First-principles data

subsurface interstitial N under the Cu(100) surface, the most weakly bound atom of an adsorbed layer of 5.1 N atoms/nm² (3 per cell), with the others left on the surface, most stable site up to 2.15 Å deep / BEEF-vdW on rescaled rev-vdW-DF2 geometries (remark: the same calculation in rev-vdW-DF2 missed its lab check on pure metals; reference state: metastable, as a structure with two adatoms bonded lies lower) / E_rel with respect to N_ads: 0.84 eV
N at a subsurface interstitial site of Al-terminated NiAl(100), the most weakly bound atom of an adsorbed layer of 4.5 N atoms/nm² (3 per cell), with the others left on the surface, most stable site up to 2.15 Å deep / RPBE on rescaled rev-vdW-DF2 geometries (remark: the same calculation in rev-vdW-DF2 missed its lab check on pure metals) / E_rel with respect to N_ads: 1.87 eV
N at a subsurface interstitial site of the Ni/Si-terminated NiSi(010) surface, axes b < a < c, the most weakly bound atom of an adsorbed layer of 5.2 N atoms/nm² (3 per cell), with the others left on the surface, most stable site up to 2.15 Å deep / RPBE on rescaled rev-vdW-DF2 geometries (remark: the same calculation in rev-vdW-DF2 missed its lab check on pure metals) / E_rel with respect to N_ads: 2.21 eV
N at a subsurface interstitial site of Si-terminated IrSi(011), axes b < a < c, the most weakly bound atom of an adsorbed layer of 5.1 N atoms/nm² (4 per cell), with the others left on the surface, most stable site up to 2.15 Å deep / r²SCAN+rVV10 on rescaled rev-vdW-DF2 geometries (remark: the same calculation in rev-vdW-DF2 missed its lab check on pure metals; the layer reconstructs the surface, and other reconstructions may be lower; a whole plane shifted sideways, so it may depend on the slab's size; metastable, as a structure with another adatom moved lies lower; reference state: metastable, as a structure with two adatoms bonded lies lower) / E_rel with respect to N_ads: 1.09 eV
N at a subsurface interstitial site of Si-terminated ZrSi2(021), axes c < a < b, the most weakly bound atom of an adsorbed layer of 4.9 N atoms/nm² (3 per cell), with the others left on the surface, most stable site 2.58 to 5.16 Å deep / RPBE on rescaled rev-vdW-DF2 geometries (remark: the same calculation in rev-vdW-DF2 missed its lab check on pure metals) / E_rel with respect to N_ads: 2.00 eV
subsurface interstitial N under the Mo/Si-terminated tetragonal MoSi2(110) surface, the most weakly bound atom of an adsorbed layer of 5.6 N atoms/nm² (3 per cell), with the others left on the surface, most stable site up to 2.15 Å deep / BEEF-vdW on rescaled rev-vdW-DF2 geometries (remark: the same calculation in rev-vdW-DF2 missed its lab check on pure metals; metastable, as a structure with another adatom moved lies lower) / E_rel with respect to N_ads: 1.18 eV
subsurface interstitial N under the Al-terminated Al3Ti(110) surface, the most weakly bound atom of an adsorbed layer of 5.7 N atoms/nm² (4 per cell), with the others left on the surface, most stable site up to 2.15 Å deep / BEEF-vdW on rescaled rev-vdW-DF2 geometries (remark: the same calculation in rev-vdW-DF2 missed its lab check on pure metals) / E_rel with respect to N_ads: 0.15 eV